Calculated properties

Q: What does ωB97M-V//ωB97X-D3(BJ) give for the gas-phase reaction Ga(CH₃)₃ + PH₃ → Ga(CH₃)₂(PH₂) + CH₄?
A: The Eckart tunneling correction factor for the highest transition state at 100 °C is 4.2, the Eckart tunneling correction factor for the highest transition state at 200 °C is 2.2, the Eckart tunneling correction factor for the highest transition state at 300 °C is 1.7 and the Eckart tunneling correction factor for the highest transition state at 400 °C is 1.5.

Q: What does ωB97M-V//ωB97X-D3(BJ) give for the gas-phase protolysis Cu(dmap)2 + N2H4 → Cu(NH2NH)(dmap) + Hdmap (Hdmap: 1-dimethylamino-2-propanol, dmap: 1-dimethylamino-2-propoxide)?
A: The Eckart tunneling correction factor for the highest transition state at 100 °C is 1, the Eckart tunneling correction factor for the highest transition state at 200 °C is 1, the Eckart tunneling correction factor for the highest transition state at 300 °C is 1 and the Eckart tunneling correction factor for the highest transition state at 400 °C is 1.

Q: What does ωB97M-V//ωB97X-D3(BJ) give for the gas-phase ligand-exchange reaction Ir(acac)(CO)₂ + TiCl₄ → IrCl(CO)₂ + Ti(acac)Cl₃ (acac: acetylacetonate)?
A: The Eckart tunneling correction factor for the highest transition state at 100 °C is 1, the Eckart tunneling correction factor for the highest transition state at 200 °C is 1, the Eckart tunneling correction factor for the highest transition state at 300 °C is 1 and the Eckart tunneling correction factor for the highest transition state at 400 °C is 1.

Q: What does ωB97M-V//ωB97X-D3(BJ) give for gas-phase ligand exchange between SnHCl and SiH₄ to form SnH₂ and SiH₃Cl?
A: The Eckart tunneling correction factor for the highest transition state at 100 °C is 1.1, the Eckart tunneling correction factor for the highest transition state at 200 °C is 1.1, the Eckart tunneling correction factor for the highest transition state at 300 °C is 1 and the Eckart tunneling correction factor for the highest transition state at 400 °C is 1.

Task: estimate the ωB97M-V//ωB97X-D3(BJ) result for the protonolysis channel of the gas-phase NbF₅ + CH₃C(O)OH reaction leading to Nb(CH₃C(O)O)F₄ + HF.
Answer: Eckart tunneling correction factor for the highest transition state at 100 °C 1, Eckart tunneling correction factor for the highest transition state at 200 °C 1, Eckart tunneling correction factor for the highest transition state at 300 °C 1 and Eckart tunneling correction factor for the highest transition state at 400 °C 1